First-principles data

| crystal | symmetry | system | functional | remark | result |
|---|---|---|---|---|---|
| BaIrSiO6 | P312 | - | r2SCAN+rVV10 | - | electronic DOS in a window of about ±0.2 eV centered on the Fermi energy 0.185 states/eV per atom; spin polarization P close to the Fermi level 64.88 %; largest local magnetic moment (spin contribution) 1.532 μ_B |
| NiZn2In | P6_3/mmc | - | revTPSS | - | electronic DOS in a window of about ±0.2 eV centered on the Fermi energy 0.293 states/eV per atom |
| Ti5Ge2Si3 | P2/m | - | WC | - | electronic DOS in a window of about ±0.2 eV centered on the Fermi energy 0.557 states/eV per atom |
| NiSi | Pmmn | +2.25% shear strain between [001] and [010] | N12-SX | - | electronic DOS in a window of about ±0.2 eV centered on the Fermi energy 0.183 states/eV per atom; ⟨vF⟩ 8.009 10⁵ m/s |
| GeSiC | Ima2 | P = 3 GPa | PBEsol | - | electronic DOS in a window of about ±0.2 eV centered on the Fermi energy 0.397 states/eV per atom |
| MnPt2Al | Cmmm | +3% isotropic strain within the (010) plane | PBEsol+SOC | not the ground state | electronic DOS in a window of about ±0.2 eV centered on the Fermi energy 0.534 states/eV per atom; largest local magnetic moment (spin contribution) 3.687 μ_B; maximum absolute site-resolved orbital moment m_orb 0.037 μ_B |
| TaWCo6 | Pmm2 | (001) in-plane biaxial strain of +2%, no out-of-plane cell relaxation | r2SCAN | - | electronic DOS in a window of about ±0.2 eV centered on the Fermi energy 0.877 states/eV per atom; spin polarization P close to the Fermi level -36.83 %; largest local magnetic moment (spin contribution) 1.249 μ_B |
| Hf2BiSb3 | Fmm2 | - | MS1 | - | electronic DOS in a window of about ±0.2 eV centered on the Fermi energy 0.281 states/eV per atom |
| Hf3VCo4 | P4/mmm | +1% isotropic strain within the (001) plane | HISS | - | electronic DOS in a window of about ±0.2 eV centered on the Fermi energy 0.242 states/eV per atom; spin polarization P close to the Fermi level 70.93 %; largest local magnetic moment (spin contribution) 1.681 μ_B |
| RuPt3Al4 | P4/mmm | - | HSE06 | - | electronic DOS in a window of about ±0.2 eV centered on the Fermi energy 0.202 states/eV per atom; arithmetic mean of the Voigt and Reuss shear moduli 88.24 GPa; modulus of elasticity (Hill average) 232.4 GPa; C11 327.9 GPa; C12 144.1 GPa; C13 173.8 GPa |
| Mg2Sc6O | Fm-3m | - | LDA | - | electronic DOS in a window of about ±0.2 eV centered on the Fermi energy 1.153 states/eV per atom |
| PrRhSi | P4/nmm | - | r2SCAN | doubtful: the cell isn't fully relaxed | electronic DOS in a window of about ±0.2 eV centered on the Fermi energy 0.925 states/eV per atom; spin polarization P close to the Fermi level 52.95 %; largest local magnetic moment (spin contribution) 2.107 μ_B |
| La4PtZn2Pd | Pmm2 | - | OFR2 | - | electronic DOS in a window of about ±0.2 eV centered on the Fermi energy 0.987 states/eV per atom |
| Rh5Ge | C2/m | (001) in-plane biaxial strain of +3%, no out-of-plane cell relaxation | PBEsol | - | electronic DOS in a window of about ±0.2 eV centered on the Fermi energy 1.298 states/eV per atom; ΔE vs. the undeformed cell 41.68 meV atom⁻¹; average of the two in-plane principal stresses (tension taken as positive) 15.17 GPa |
| Hf2MnRu3 | R-3m | - | PBEsol | - | electronic DOS in a window of about ±0.2 eV centered on the Fermi energy 0.978 states/eV per atom; spin polarization P close to the Fermi level 11.24 %; largest local magnetic moment (spin contribution) 2.196 μ_B |
| Pd8Al | I4/mmm | at 3 GPa | r2SCAN | - | electronic DOS in a window of about ±0.2 eV centered on the Fermi energy 1.016 states/eV per atom |
| SrZn6 | P4/mmm | - | HSE06 | - | electronic DOS in a window of about ±0.2 eV centered on the Fermi energy 0.400 states/eV per atom |
| CsCl-type PbTe | - | P = 4.5 GPa | HSE06 | - | electronic DOS in a window of about ±0.2 eV centered on the Fermi energy 0.468 states/eV per atom; ⟨vF⟩ 7.599 10⁵ m/s |
| SnGePb4 | Cm | -2% uniaxial strain along [010] | r2SCAN | - | electronic DOS in a window of about ±0.2 eV centered on the Fermi energy 0.201 states/eV per atom; ΔE vs. the undeformed cell 1.595 meV atom⁻¹; σ_uniaxial (tensile > 0) -0.677 GPa |
| CoSn2 | I4/mcm | +2% uniaxial strain along [100] | LDA | - | electronic DOS in a window of about ±0.2 eV centered on the Fermi energy 0.534 states/eV per atom |
| YCoGa5 | P4/mmm | constrained to the UCoGa5 lattice | r2SCAN+rVV10 | - | electronic DOS in a window of about ±0.2 eV centered on the Fermi energy 0.242 states/eV per atom |
| Ru2NiAl | Fm-3m | -1% isotropic strain within the (001) plane | PBEsol | - | electronic DOS in a window of about ±0.2 eV centered on the Fermi energy 1.127 states/eV per atom; ⟨vF⟩ 2.791 10⁵ m/s; ΔE vs. the undeformed cell 1.731 meV atom⁻¹; average of the two in-plane principal stresses (tension taken as positive) -2.082 GPa |
| Fe2WCSn | P4/mmm | constrained to the Fe2CrCSn lattice | LDA | - | electronic DOS in a window of about ±0.2 eV centered on the Fermi energy 0.731 states/eV per atom; spin polarization P close to the Fermi level -35.26 %; largest local magnetic moment (spin contribution) 1.628 μ_B |
| Fe2CoPd | Cmmm | +0.5% biaxial strain in the (001) plane | PBEsol | - | electronic DOS in a window of about ±0.2 eV centered on the Fermi energy 0.730 states/eV per atom; spin polarization P close to the Fermi level -58.13 %; largest local magnetic moment (spin contribution) 2.812 μ_B; ΔE vs. the undeformed cell 0.530 meV atom⁻¹; average of the two in-plane principal stresses (tension taken as positive) 1.597 GPa |
| Lu2Mn2O3Se2 | I4/mmm | - | TM | not the ground state | electronic DOS in a window of about ±0.2 eV centered on the Fermi energy 0.240 states/eV per atom; spin polarization P close to the Fermi level -31.08 %; largest local magnetic moment (spin contribution) 3.330 μ_B |
| HfRh4In2Si | P4/mmm | (001) in-plane biaxial strain of +2%, no out-of-plane cell relaxation | HSEsol | - | electronic DOS in a window of about ±0.2 eV centered on the Fermi energy 0.386 states/eV per atom; ΔE vs. the undeformed cell 16.74 meV atom⁻¹; average of the two in-plane principal stresses (tension taken as positive) 8.364 GPa |
| MgGa6Al | P4/mmm | P = 2.5 GPa | LDA | - | electronic DOS in a window of about ±0.2 eV centered on the Fermi energy 0.362 states/eV per atom |
| Ni4BGe | P4/mmm | - | PBEsol | - | electronic DOS in a window of about ±0.2 eV centered on the Fermi energy 0.407 states/eV per atom |
| URhGa5 | P4/mmm | +2.4% uniaxial strain along [100], other dimensions held | PBEsol | - | electronic DOS in a window of about ±0.2 eV centered on the Fermi energy 0.658 states/eV per atom; ΔE vs. the undeformed cell 7.009 meV atom⁻¹; σ_uniaxial (tensile > 0) 5.206 GPa |
| TiVSi | P4/nmm | - | PBEsol | - | electronic DOS in a window of about ±0.2 eV centered on the Fermi energy 0.563 states/eV per atom |
| Ag2CuAlSe4 | I-4 | ε = +3.6% along [001], all other strain components zero | PBEsol | - | electronic DOS in a window of about ±0.2 eV centered on the Fermi energy 0.740 states/eV per atom; ΔE vs. the undeformed cell 6.526 meV atom⁻¹; σ_uniaxial (tensile > 0) 2.524 GPa |
| MnRu | Pm-3m | - | LDA | - | electronic DOS in a window of about ±0.2 eV centered on the Fermi energy 0.721 states/eV per atom; ⟨vF⟩ 4.616 10⁵ m/s; spin polarization P close to the Fermi level 64.93 %; largest local magnetic moment (spin contribution) 2.767 μ_B |